| crystal | space group | system | functional | result |
|---|---|---|---|---|
| Sr₃AgSbO₆ | No. 167 | - | DFT (r2SCAN) | minimum antimony–oxygen bond distance d_min 2.01 Å; minimum silver–oxygen bond distance d_min 2.48 Å; minimum strontium–oxygen bond distance d_min 2.55 Å |
| Sr₂Sc₂O₅ | No. 12 | mobile electrons | HSE06 with spin–orbit coupling | S (900 K, doping 1e+18 cm⁻³) -701 μV/K; S (900 K, doping 1e+19 cm⁻³) -503 μV/K; S (900 K, doping 1e+20 cm⁻³) -307 μV/K; S (900 K, doping 1e+21 cm⁻³) -130 μV/K |